Simulation summary

the GeHF₂-SiH₃ + H₂O₂ reaction in water (Ge–Si bond oxidation, cluster model of SiGe) (stepwise oxidative pathway, 1 M etchant, 3 added explicit waters) was studied in r²SCAN-D4/SMD//B3LYP-D4 (remark: this method missed its lab check), where its Gibbs energy of the third transition state relative to the separated reactants (Ge-O forms, O-O breaks and 2 H transfers, 25 °C) equals 41.9 kJ/mol.